Formula & System & Functional & Remark & Result \\
\hline
F-covered Si$_{0.5}$Ge$_{0.5}$(100) surface (2×1, 1 F on each dimer atom) & etch step (*Si)SiF3 + *Ge-F → *Si-*Ge + SiF4(g), where the two that stay were already bonded before the step (SiF4 leaving, with a neighbour's F; once the site has reacted with 2 F2), at the Si that starts bonded to F at 1.56, F at 1.58, F at 1.60 and Si at 2.33 Å, whose 2.33 Å bond breaks, 1.22 nm² cell & r2SCAN+rVV10 & may include the relief of strain in an etched pit; one random arrangement of the alloy & zero point correction to the reaction energy (separated products) -0.03 eV \\
H-terminated Si(110) (one H per surface Si atom) & etch step (*Si)(*SiH)2SiH + F2(g) → (*Si)(*SiH)2SiF + HF(g) (F2 replacing H), 1.25 nm² cell & r2SCAN+rVV10 & - & vibrational zero-point energy of the separated products relative to that of the separated reactants 0.04 eV \\
hydrogen-terminated Ge(111) surface & reaction GeCl4(g) + H* → GeCl3* + HCl(g) (exchange with a surface group; the two bonds swap partners) at a surface Ge atom, 1.25 nm² cell & r2SCAN+rVV10 & - & zero-point vibrational contribution to the energy of reaction, from isolated reactants to isolated products -0.04 eV \\
bare m-HfO$_2$(001) surface & etch step *HfF2 + HF(g) → *HfF2-F + H (on 1 O), where F is shared with Hf (HF splitting its H-F bond; once the site has reacted with 2 HF), 1.06 nm² cell & r2SCAN+rVV10 & the product is barely a minimum; the surface is metastable, as it has a lower form & zero-point energy correction to the reaction energy, from separated reactants to product 0.10 eV \\